| Crystal | Symmetry | Functional | InGa2N3–InAl2N3 mixing energy (Cm endmembers as reference) [meV/atom] |
|---|---|---|---|
| In2Al3GaN6 | Cm | SCAN | -0.041 |
| monoclinic InAlGaN3 | Cm | SCAN | -2.392 |